According to DFT-PBEsol, C14 ScRu2 has a density of electronic states g(E) within roughly 0.4 eV on either side of the Fermi level of 1.024 states/eV per atom.
According to PBE+SOC, Ga3N2Sb (space group P3m1) (on the lattice of Ga3N2As) has a density of electronic states g(E) within roughly 0.4 eV on either side of the Fermi level of 0.242 states/eV per atom.
According to DFT-PBEsol, CoNi7Al8 (space group Pmmm) (-0.5% biaxial strain in the (001) plane) has a density of electronic states g(E) within roughly 0.4 eV on either side of the Fermi level of 0.474 states/eV per atom, a spin polarisation near the Fermi level of -1.81 % and a maximum spin magnetic moment on a single atom of 0.397 Bohr magnetons.
According to DFT-PBEsol, Ca3Au8 (space group Im-3m) (P = 6 GPa) has a density of electronic states g(E) within roughly 0.4 eV on either side of the Fermi level of 0.410 states/eV per atom.
According to DFT (LDA), W2Sn2S3Se5 (space group P3m1) (at 8 GPa) has a density of electronic states g(E) within roughly 0.4 eV on either side of the Fermi level of 0.313 states/eV per atom.
According to DFT (LDA), ordered Ta0.25Nb0.75S2 (space group P2/m) has a density of electronic states g(E) within roughly 0.4 eV on either side of the Fermi level of 0.485 states/eV per atom.
According to r2SCAN+rVV10, ordered NbW0.5Mo0.5Se4 (space group Imm2) has a density of electronic states g(E) within roughly 0.4 eV on either side of the Fermi level of 0.377 states/eV per atom.
According to PBE+D3(BJ), ordered TaWS2.5Se1.5 (space group Pm) (remark: doubtful) has a density of electronic states g(E) within roughly 0.4 eV on either side of the Fermi level of 0.439 states/eV per atom.
According to DFT-PBEsol, gallium bismuthide (GaBi) (space group P4/nmm) (lattice parameters set to InBi values) has a density of electronic states g(E) within roughly 0.4 eV on either side of the Fermi level of 0.435 states/eV per atom, a Drude plasma energy ħω_p averaged over directions of 3.806 eV, an intraband plasma frequency ω_p (E ∥ ab) of 4.101 eV, an ω_p ∥ c of 3.133 eV, a ρ_0λ averaged over transport directions of 26.63 10⁻¹⁶ Ω m² and a product of resistivity and electron mean free path in the ab plane of 24.27 10⁻¹⁶ Ω m².
According to DFT-PBEsol, Fe2PtNi9 (space group P4/mmm) (biaxially strained by +1% in the (001) plane) has a density of electronic states g(E) within roughly 0.4 eV on either side of the Fermi level of 1.037 states/eV per atom, a spin polarisation near the Fermi level of -53.62 %, a maximum spin magnetic moment on a single atom of 2.839 Bohr magnetons, a strain energy of 1.670 meV per atom and a mean biaxial stress (tension positive) of 2.660 GPa.
According to DFT (LDA), CsCl-type lead selenide (remark: doubtful) has a density of electronic states g(E) within roughly 0.4 eV on either side of the Fermi level of 0.397 states/eV per atom.
According to DFT-PBE, ZrTaTi6Si8 (space group Pmm2) has a density of electronic states g(E) within roughly 0.4 eV on either side of the Fermi level of 0.595 states/eV per atom.
At the DFT-PBE level, Ta5NbC6 (space group Pmmm) ((001) biaxial strain, ε_∥ = +3%, ε_⊥ = 0) shows a density of electronic states g(E) within roughly 0.4 eV on either side of the Fermi level of 0.346 states/eV per atom, a strain energy of 45.58 meV per atom and a mean biaxial stress (tension positive) of 20.23 GPa.
According to rev-vdW-DF2, ZrV4C3 (space group P63/mmc) (P = 5 GPa) has a density of electronic states g(E) within roughly 0.4 eV on either side of the Fermi level of 0.698 states/eV per atom.
According to DFT (LDA), GeSi3C3Sn (space group Pm) ([001] axis strained uniaxially by -0.75%) has a density of electronic states g(E) within roughly 0.4 eV on either side of the Fermi level of 0.085 states/eV per atom, a strain energy of 0.669 meV per atom and a σ (uniaxial, tension positive) of -2.228 GPa.
At the DFT (r2SCAN) level, Ti5Ga4 (space group P63/mcm) ([0001] axis strained uniaxially by +2%) shows a density of electronic states g(E) within roughly 0.4 eV on either side of the Fermi level of 1.001 states/eV per atom, a strain energy of 3.358 meV per atom and a σ (uniaxial, tension positive) of 3.640 GPa.